Within r2SCAN+U, BaGdNiFeO5 (P4mm) is found to have a barium electric field gradient (Vzz) of 6.50 ×10²¹ V/m², a Ba-site field-gradient asymmetry parameter of 0.01, an unsigned quadrupole coupling constant (QCC) of Ba of 37.1 MHz, a position of the highest-frequency peak in the barium NQR spectrum of 18.5 MHz, a gadolinium electric field gradient (Vzz) of -2.19 ×10²¹ V/m² and a Gd-site field-gradient asymmetry parameter of 0.03. Within r2SCAN, tetragonal SnPtSrGe₂ (I4mm) is found to have a free-carrier plasma frequency of 5.09 eV, an rms band velocity at the Fermi level of 8.18 ×10⁵ m/s, a product of resistivity and mean free path of 16.4 ×10⁻¹⁶ Ω m², an ωp,min of 4.26 eV, a maximum plasma frequency of 5.46 eV and a resistivity scaling figure of merit ρλ for the best axis of 14.7 ×10⁻¹⁶ Ω m². orthorhombic ZnPt₂Ni (Pmmm) was studied in r2SCAN, where its nickel electric field gradient (Vzz) equals 7.34 ×10²¹ V/m², its Ni-site field-gradient asymmetry parameter equals 0.02, its unsigned quadrupole coupling constant (QCC) of Ni equals 28.7 MHz, its position of the highest-frequency peak in the nickel NQR spectrum equals 14.4 MHz, its zinc electric field gradient (Vzz) equals -2.34 ×10²¹ V/m² and its Zn-site field-gradient asymmetry parameter equals 0.69. NaCl-type holmium polonide was studied in r2SCAN+rVV10, where its enthalpy of formation equals -1.08 eV atom⁻¹. trigonal SnCrTlBr₆ (P312) was studied in r2SCAN+U+rVV10, where its thallium electric field gradient (Vzz) equals -1.81 ×10²¹ V/m², its Tl-site field-gradient asymmetry parameter equals 0.01, its chromium electric field gradient (Vzz) equals 0.126 ×10²¹ V/m², its Cr-site field-gradient asymmetry parameter equals 0.07, its unsigned quadrupole coupling constant (QCC) of Cr equals 0.459 MHz and its position of the highest-frequency peak in the chromium NQR spectrum equals 0.229 MHz. Within r2SCAN, orthorhombic ThPN₃ (Cmcm) is found to have a nearest-neighbour P–N distance of 1.60 Å and a nearest-neighbour Th–N distance of 2.39 Å. Within r2SCAN, monoclinic In₃PdSr₂ (Cm) is found to have a nearest-neighbour Pd–In distance of 2.78 Å, a nearest-neighbour Sr–In distance of 3.32 Å and a nearest-neighbour Sr–Pd distance of 3.32 Å. NdMo2SbO9 (C2/c) was studied in r2SCAN, where its C44 equals 31.5 GPa, its C55 equals 23.7 GPa, its C66 equals 24.7 GPa, its C15 equals -4.7 GPa, its C25 equals -0.1 GPa and its C35 equals -2.9 GPa. schneiderhöhnite (Fe₄As₅O₁₃) was studied in r2SCAN+U, where its nearest-neighbour As–O distance equals 1.75 Å and its nearest-neighbour Fe–O distance equals 1.93 Å. orthorhombic Ag₃PSe₄ (Pmn2₁) was studied in r2SCAN + SOC, where its spin splitting ΔEVB equals 10 meV and its conduction-band spin splitting equals 0.00 meV. tetragonal LaKTe₄ (P4/nbm) was studied in r2SCAN+rVV10, where its valence-band separation Ev1 − Ev2 equals 0.45 eV. Within r2SCAN, cubic Zn₂₀Ru₂Dy (Fd3̄m) is found to have a number of electrons in occupied 5d states per Dy atom of 3.5, a centre of gravity of the occupied Dy 5d states with respect to the Fermi energy of -1.82 eV, a number of electrons in occupied 4d states per Ru atom of 8.1, a centre of gravity of the occupied Ru 4d states with respect to the Fermi energy of -2.23 eV, a number of electrons in occupied 3d states per Zn atom of 10 and a centre of gravity of the occupied Zn 3d states with respect to the Fermi energy of -7.34 eV. tetragonal PuOSe (P4/nmm) was studied in r2SCAN, where its number of electrons in occupied 6d states per Pu atom equals 1.5, its normalized first moment of the occupied Pu 6d projected density of states about the VBM equals -3.93 eV, its number of electrons in occupied 5f states per Pu atom equals 5.0, its normalized first moment of the occupied Pu 5f projected density of states about the VBM equals -1.87 eV, its number of electrons in occupied 2p states per O atom equals 4.7 and its normalized first moment of the occupied O 2p projected density of states about the VBM equals -4.59 eV. tetragonal RuCrBaP₂ (I4̄m2) was studied in r2SCAN, where its volume equals 20.1 Å³ per atom. Sc2Au4Zn5 (Fmmm) was studied in r2SCAN, where its C11 equals 194 GPa, its C12 equals 74.9 GPa, its C13 equals 77.2 GPa, its C22 equals 179 GPa, its C23 equals 63.2 GPa and its C33 equals 195 GPa. orthorhombic ordered W₀.₂₅Mo₀.₇₅ (Cmcm) was studied in r2SCAN, where its C44 equals 171 GPa, its C55 equals 117 GPa and its C66 equals 119 GPa. Within r2SCAN+U, MoO(PO4) (Fdd2) is found to have a maximum spin moment within an atomic sphere of 0.44 μB, an average spin splitting within 1 eV below the valence band maximum of 0.015 eV, a mean spin splitting ⟨ΔEs⟩ of the empty bands (lowest 1 eV) of 0.020 eV and a stabilization energy of the best altermagnetic state over the best competing magnetic state of 0.1 meV per magnetic atom. Within r2SCAN+U, cubic CuAgK₂F₆ (Fm3̄m) is found to have an average Bader charge of K of 0.91 e, an average Bader charge of Ag of 1.02 e, an average Bader charge of Cu of 1.59 e and an average Bader charge of F of -0.74 e. hexagonal AlGa₂Au₂ (P6₃/mmc) was studied in r2SCAN, where its number of electrons in occupied 3p states per Al atom equals 2.1 and its centre of gravity of the occupied Al 3p states with respect to the Fermi energy equals -3.78 eV. monoclinic KNd(SO₄)₂·H₂O (P2₁/c) was studied in r2SCAN, where its bulk-to-shear modulus ratio equals 1.89, its longitudinal acoustic velocity equals 4.33 km s⁻¹, its shear wave velocity equals 2.41 km s⁻¹, its Debye velocity equals 2.69 km s⁻¹, its Debye temperature equals 341 K and its lower limit of lattice thermal conductivity equals 0.93 W m-1 K-1. orthorhombic VTiNa₂O₅ (Cmc2₁) was studied in r2SCAN+U, where its VB effective density of states at 300 K equals 7.2e+20 per cm³, its splitting between the top valence band and the next same-spin band equals 0.00 eV and its ΔE to VB top of opposite spin equals 1.56 eV. monoclinic Cr₂Ag₅F₁₂ (C2/m) was studied in r2SCAN+U, where its Weiss constant θ equals 21 K. trigonal AgPd₁₀Mg₆ (P3̄1m) was studied in r2SCAN, where its real part of the relative permittivity at 633 nm equals -7.8 and its imaginary permittivity ε″ at 633 nm equals 15. Within r2SCAN, monoclinic Ga₂RuLa₂ (C2/m) is found to have an average interband dielectric loss factor ε″ over the 800–2500 nm band of 39. KPuO(AsO4) (C2/c) was studied in r2SCAN+U, where its average Bader charge of K equals 0.87 e, its average Bader charge of Pu equals 2.52 e, its average Bader charge of As equals 2.83 e and its average Bader charge of O equals -1.25 e. Within r2SCAN, Cr2FeB2 (Cmmm) is found to have a magnetic moment of 0.00 Bohr magnetons per atom. tetragonal ZnCoFe (I4mm) was studied in r2SCAN, where its volume equals 12.1 Å³ per atom. monoclinic Au₂Ir₃La₆ (C2/m) was studied in r2SCAN, where its DOS(EF) equals 0.53 per eV per atom. Y4Te3S (Cmmm) was studied in r2SCAN+rVV10, where its yttrium 4d density of states at the Fermi energy per eV per yttrium atom equals 0.63, its tellurium 5s density of states at the Fermi energy per eV per tellurium atom equals 0.006, its tellurium 5p density of states at the Fermi energy per eV per tellurium atom equals 0.059 and its sulfur 3p density of states at the Fermi energy per eV per sulfur atom equals 0.024. Within r2SCAN+U, monoclinic PdCuLa₂O₆ (P2₁/c) is found to have an enthalpy of formation of -2.31 eV atom⁻¹. Ni2TiIn (Fm-3m) was studied in r2SCAN, where its C11 equals 203 GPa, its C12 equals 144 GPa and its C44 equals 74.1 GPa. Within r2SCAN, orthorhombic Zn₃Ni₂Ca₃ (Pnma) is found to have a DOS(EF) of 0.47 per eV per atom.